First-principles data

[PBEsol+D3] B12SbP (#160) (remark: doubtful: it includes the strain energy of another functional's geometry): mixing energy relative to B6Sb and B6P in the R-3m structure = 26.74 meV per atom